Computed values

gas-phase insertion reaction of SiF₂ with SiH(CH₃)₃ giving CH₃SiH(CH₃)SiF₂CH₃ by ωB97X-D3(BJ) → separation in the product of the silicon and carbon atoms whose bond was cleaved 3.58 angstrom, Mayer bond order of the broken Si-C bond in the product 0.00, Si-Si distance (new bond in the product) 2.33 Å, Si-Si Mayer bond order (new bond in the product) 0.92, r(Si–C) for the bond formed in the product 1.85 angstrom, Si–C Mayer bond order in the product (new bond) 1.14
encounter complex for gas-phase conversion of SiH₂ClCH₃ and AlH₃ into SiH₃Cl and AlH₂(CH₃) by ligand exchange, 2S+1 = 1 by ωB97X-D3(BJ) → scissile Si–C bond distance 1.85 angstrom, MBO of the Si–C bond that breaks in the reaction 1.16, scissile Al–H bond distance 1.60 angstrom, MBO of the Al–H bond that breaks in the reaction 0.92, silicon–hydrogen distance for the bond that the reaction forms 3.05 angstrom, Mayer bond index of the Si-H bond that the reaction creates 0.02
gas-phase formation of SiHCl(CH₃)₂ and GeH₃CH₃ from SiCl(CH₃)₃ and GeH₄ via ligand exchange by ωB97X-D3(BJ) → first reactant's reacting Si–C bond length 1.86 angstrom, Mayer bond order of the reacting Si-C bond in the first reactant 1.15, Hirshfeld atomic charge on silicon in reactant 1 0.39 e, Ge–H interatomic distance for the bond undergoing reaction in the second reactant 1.53 angstrom, MBO(Ge–H) for the reacting bond in the second reactant 0.96, Hirshfeld (stockholder) charge of germanium in the second reactant 0.24 e
saddle point for gas-phase formation of CH₃SiHClSiCl(CH₃)CH₃ from SiCl(CH₃)₃ and SiHCl by insertion, singlet reaction channel by ωB97X-D3(BJ) → Si-C distance (breaking bond) 2.18 angstrom, Mayer bond order of the scissile silicon–carbon bond 0.55, r_Si–Si (bond being formed) 2.33 angstrom, Mayer bond order (MBO) of the Si–Si bond being formed 0.83, distance between the Si and C atoms of the bond being made 2.14 angstrom, MBO(Si···C) for the bond being formed 0.64